DFT results

Calculations on an O atom (bonded to 1 Ga and 3 Zn; 3.05 Å from the defect) at an O vacancy holding one H (charge -1; as H on metal; the missing O was bonded to 1 In, 1 Ga and 1 Zn; nearest metals Ga at 1.5 Å, Zn at 1.7 Å, In at 2.3 Å, Zn at 3.0 Å and Zn at 3.3 Å) in low-density a-InGaZnO₄ (ρ = 5.24 g/cm³) with LAK on r²SCAN geometries (remark: such values missed their lab check; a learned potential made the glass; it may ionize in a larger cell; metals trap two of the electrons, and in HSE06 such forms are almost never as stable as charge +1) yield a NQCC C_Q for ¹⁷O of 2.57 MHz.

Calculations on an O atom (bonded to 2 Ga and 1 Zn at 1.80 to 1.98 Å) in gallium zinc oxide (amorphous, 5 Ga per 1 Zn) (defect-free quenched configuration #5) with HSE06 on r²SCAN geometries (remark: such values missed their lab check; a learned potential made the glass) yield a NQCC C_Q for ¹⁷O of -5.48 MHz.

With DFT-r2SCAN, we obtain for an O atom (bonded to 2 In, 1 Ga and 1 Zn; 3.49 Å from the defect) at an O vacancy holding one H (charge +1; as H on metal; the missing O was bonded to 2 Ga and 1 Zn; nearest metals Ga at 1.7 Å, Ga at 1.7 Å, Zn at 2.6 Å, Ga at 3.5 Å and Zn at 3.5 Å) in amorphous In-Ga-Zn oxide (In:Ga:Zn = 2:3:1) (remark: such values missed their lab check; a learned potential made the glass; includes a lasting rearrangement of the glass) a NQCC C_Q for ¹⁷O of -0.86 MHz and a quadrupole asymmetry parameter η of 0.77.

With DFT-r2SCAN, we obtain for an O atom (bonded to 1 In, 2 Ga and 1 Zn; 2.99 Å from the defect) at an O vacancy holding two H (charge 0; as two H on metals; the missing O was bonded to 3 In and 1 Zn; nearest metals Zn at 2.3 Å, In at 2.3 Å, In at 2.4 Å, In at 2.5 Å and In at 3.0 Å) in amorphous oxide with a metal composition of In:Ga:Zn = 1:3:6 (remark: such values missed their lab check; a learned potential made the glass) a NQCC C_Q for ¹⁷O of -2.04 MHz and a quadrupole asymmetry parameter η of 0.72.

Calculations on an O atom (bonded to 1 In and 2 Zn; 3.87 Å from the defect) at interstitial H (charge +1; as a hydroxyl; nearest metals Zn at 2.4 Å, Zn at 2.5 Å, In at 2.7 Å, In at 2.7 Å and Zn at 3.0 Å) in indium zinc oxide (amorphous, 1 In per 2 Zn) with LAK on r²SCAN geometries (remark: such values missed their lab check; a learned potential made the glass) yield a NQCC C_Q for ¹⁷O of 3.81 MHz.

With DFT-r2SCAN, we obtain for an O atom (bonded to 4 In; 3.09 Å from the defect) at an O vacancy holding two H (charge 0; as two H on metals; the missing O was bonded to 2 In and 1 Ga; nearest metals Ga at 1.7 Å, In at 2.2 Å, In at 2.2 Å, In at 3.6 Å and Ga at 3.7 Å) in indium gallium oxide (amorphous, 1 In per 1 Ga) (remark: such values missed their lab check; a learned potential made the glass) a NQCC C_Q for ¹⁷O of -2.05 MHz and a quadrupole asymmetry parameter η of 0.41.

Calculations on an O atom (bonded to 3 Ga at 1.85 to 1.89 Å) in indium gallium oxide (amorphous, 1 In per 5 Ga) (defect-free quenched configuration #6) with HSE06 on r²SCAN geometries (remark: such values missed their lab check; a learned potential made the glass) yield a NQCC C_Q for ¹⁷O of 6.75 MHz.

With HSE06 on r²SCAN geometries, we obtain for an O atom (bonded to 3 In and 1 Ga; 3.12 Å from the defect) at an O vacancy with one H 2.5 Å away (charge -1; as H on metal; the missing O was bonded to 3 In and 1 Zn; the metals nearest to the vacant site are In at 1.6 Å, In at 1.8 Å, Zn at 2.7 Å, In at 2.7 Å and In at 3.3 Å) in amorphous oxide with a metal composition of In:Ga:Zn = 5:1:3 (remark: such values missed their lab check; a learned potential made the glass; metals trap two of the electrons, and in HSE06 such forms are almost never as stable as charge +1) a NQCC C_Q for ¹⁷O of -1.87 MHz.

Calculations on an O atom (bonded to 4 Zn; 3.72 Å from the defect) at an O vacancy holding two H (charge 0; as two H on metals; the missing O was bonded to 4 Zn; nearest metals Zn at 2.0 Å, Zn at 2.1 Å, Zn at 2.4 Å, Zn at 2.8 Å and Zn at 2.9 Å) in gallium zinc oxide (amorphous, 1 Ga per 5 Zn) with HSE06 on r²SCAN geometries (remark: such values missed their lab check; a learned potential made the glass; includes a lasting rearrangement of the glass) yield a NQCC C_Q for ¹⁷O of -2.47 MHz.

Calculations on an O atom (bonded to 3 In and 1 Zn; 2.85 Å from the defect) at an O vacancy (charge +2; the missing O was bonded to 3 In and 1 Zn; nearest metals In at 2.0 Å, Zn at 2.2 Å, In at 2.2 Å, In at 2.9 Å and Zn at 3.1 Å) in amorphous oxide with a metal composition of In:Ga:Zn = 10:1:1 with LAK on r²SCAN geometries (remark: such values missed their lab check; a learned potential made the glass; includes a lasting rearrangement of the glass) yield a NQCC C_Q for ¹⁷O of 2.89 MHz.

With HSE06 on r²SCAN geometries, we obtain for an O atom (bonded to 3 Ga; 3.63 Å from the defect) at interstitial H (charge +1; as a hydroxyl; nearest metals Ga at 2.4 Å, Ga at 2.4 Å, Ga at 2.6 Å, Ga at 2.7 Å and Ga at 3.4 Å) in amorphous form of Ga₂O₃ (remark: such values missed their lab check; a learned potential made the glass) a NQCC C_Q for ¹⁷O of 7.27 MHz.

Calculations on an O atom (bonded to 2 In and 1 Zn at 2.06 to 2.11 Å) in amorphous In-Zn oxide (In:Zn = 2:1) (defect-free, quenched sample 7) with HSE06 on r²SCAN geometries (remark: such values missed their lab check; a learned potential made the glass) yield a NQCC C_Q for ¹⁷O of -1.89 MHz.